| Crystal | Case | Theory | Remark | Result |
|---|---|---|---|---|
| a-SiCN:H with 39 at.% H (modeled as Si₃₆N₂₂C₂₈H₅₄) | reaction Si-N + H2O → Si-OH + H-N of one molecule with one Si-N bond, at one 1.77 Å bond picked as typical, with the attacked Si bonded to 1 N and 3 C, and the leaving N to 3 Si at angles of 113° and 119° to the bond, with the molecule beside it, before it reacts | r2SCAN+rVV10 | the glass is a bond-switching model | Si–N distance for the scissile bond (attacked to departing atom) 1.77 Å; Si–O_mol distance at the attacked Si 4.94 Å; distance between the attacking molecule's oxygen and the transferring hydrogen 0.97 Å; leaving N–transferred H separation 3.92 Å |
| phosphorus–lanthanum neutral-atom pair in isolation | Φ = V/VC, with VC the bare-nucleus Coulomb repulsion, lowest electronic state found | scalar-relativistic r2SCAN | not checked against measurements; r2SCAN's free La atom has a configuration that isn't the lowest in CCSD(T) | interatomic screening function at 1.6 Å separation 0.00139; interatomic screening function at 1.8 Å separation 0.000261; interatomic screening function at 2 Å separation -0.000372; interatomic screening function at 2.2 Å separation -0.000687 |
| gas-phase dissociation Ti(SiH3)(OMe)3⁺ (rearranged) → Ti(OMe)3 + SiH3⁺ | - | ωB97M-V//ωB97X-D3(BJ) | not checked against measurements | ΔE of dissociation at 0 K 3.80 eV |
| excess nitrogen atom in a-Ta₄N₅ | single supercell, highest TS on the easiest percolation path, d(Ta) = 1.87, 1.93, 2.06 Å, w/o ZPE | r2SCAN | not checked against measurements; the glass itself settled at a site, which makes this unsure; a most stable site has a host atom moved to another place, and a lower one may have been missed; an unconverged hop may be higher; exchange with the host's own atoms wasn't searched, and may be easier; for H in metallic glasses such barriers are mostly above the measured ones; a learned potential made the glass | activation energy for diffusion Qd 3.80 eV |